1. ordered Cd0.4Zn0.6S (11-20) in R3m, rhombohedral, slab thickness = 7.8 Å: PBE+D3(BJ) electron affinity χ 3.87 eV
2. niobium tungsten oxide (NbWO4) in Cmmm, orthorhombic, (010) slab, slab thickness = 10.7 Å: PBE average nearest-neighbor distance 1.976 Å, z_max − z_min of the slab's atomic positions 10.00 Å, closest atom–atom distance 1.900 Å
3. BN in Fmm2, orthorhombic, nanosheet, 2-layer stack: HSE06@PBE VBM depth below vacuum 6.56 eV
4. copper selenide (Cu3Se2) in P-421m, tetragonal, (100) slab, slab thickness = 6.2 Å: vdW-DF2 electronic density of states near the Fermi level (within about 0.2 eV) 0.749 states/eV per atom